First-principles data

| crystal | space group | functional | result |
|---|---|---|---|
| Au8Zn2Sb | C2/m | r2SCAN meta-GGA | Au–Zn nearest-neighbor distance 2.65 Å; Au–Sb nearest-neighbor distance 2.89 Å |
| Nb2Pd8In | C2/m | r2SCAN meta-GGA | 5p-projected electron count per In site in the occupied bands 2.1; In 5p-band center vs. EF (occupied states) -3.50 eV |
| Y2AuZn | P4/mmm | r2SCAN meta-GGA | Vzz(Y) 0.74 ×10²¹ V/m²; EFG asymmetry parameter η at the Y site 0.00; Vzz(Zn) 2.41 ×10²¹ V/m²; EFG asymmetry parameter η at the Zn site 0.00; magnitude of e²qQ/h at the Zn site 7.12 MHz; highest Zn NQR frequency 2.14 MHz |
| Na2CoPt2O6 | C2/m | r²SCAN+U | effective DOS Nv (T = 300 K) 4.6e+20 cm^-3; VB1–VB2 splitting in the spin channel of the VBM 0.13 eV; energy separation between the spin-up and spin-down valence-band maxima 0.14 eV |